First-principles data

rSCAN predicts that FeTeSe (Pmn21) (remark: doubtful: it includes the strain energy of another functional's geometry) has an enthalpy of mixing ΔH_mix from the Pnnm end members FeTe2 and FeSe2 of 23.35 meV per atom.